First-principles data

Crystal, Space group, Case, Functional, Remark, Result
C10H16Eu2Mo4N2O22, No. 1, -, r2SCAN+U+rVV10, -, density 3.49 g cm⁻³
PaS2O8I, No. 164, -, r2SCAN shifted to the HSE06 gap+SOC, -, direct absorption coefficient at 589 nm 16 per μm
Mo2FeCsO8, No. 147, 300 K, r2SCAN+U, -, heat-carrier mean free path (median) 3.4 nm; median relaxation time τ of the heat carriers 1.9 ps
AuNb4Ta3, No. 47, -, DFT-r2SCAN, -, Vzz(Au) 15.9 ×10²¹ V/m²; asymmetry parameter η of the Au EFG tensor 0.49; magnitude of CQ(Au) 211 MHz; maximum gold nuclear quadrupole resonance (NQR) frequency 110 MHz
MnMgBi2O6, No. 146, -, r2SCAN+U, -, √⟨u_c²⟩ of Bi at 298 K 0.071 Å; root-mean-square displacement of bismuth perpendicular to the c axis at 298 K 0.082 Å; √⟨u_c²⟩ of Mg at 298 K 0.073 Å; root-mean-square displacement of magnesium perpendicular to the c axis at 298 K 0.073 Å; √⟨u_c²⟩ of Mn at 298 K 0.060 Å; root-mean-square displacement of manganese perpendicular to the c axis at 298 K 0.059 Å
PtRu5V6, No. 71, -, DFT-r2SCAN, -, D(EF) with spin-orbit interaction 0.98 per eV per atom; atomization energy per atom with SOC 5.59 eV atom⁻¹
Tc2O3F2, P-1, -, DFT-r2SCAN, "The state that began with all its spins parallel has moments of quite other sizes, and lies 126 meV per spin above this order in r2SCAN, which is far less than in the model. So its spins don't follow the model, and none of these values can be relied on", magnetic ordering temperature in the mean-field approximation 953 K; spin-wave bandwidth 228 meV; maximum spin wave speed c_max 41 km/s
V2RhPd, P4/mmm, -, r2SCAN+SOC, -, magnetic anisotropy energy density 0.42 MJ/m³; anisotropy energy E_ani 0.072 meV per magnetic atom